Computed values

Formula & System & Functional & Remark & Polarization switching barrier [meV per formula unit] & end-point energy difference of the switching path (final minus initial) at fixed dopant arrangement [meV per formula unit] & Spontaneous polarization P_s (half the switched charge along c) [μC/cm²] \\
\hline
HfO2 (polar orthorhombic, No. 29) doped with Sc and P on 3.12% and 3.12% of the cation sites respectively & stress-free, one quasi-random Hf30ScPO64 cell, uniform polarization reversal with oxygen crossing the cation planes, through Pbcm & r2SCAN+rVV10 & not checked against measurements & 169.0 & 0.5 & 74.4 \\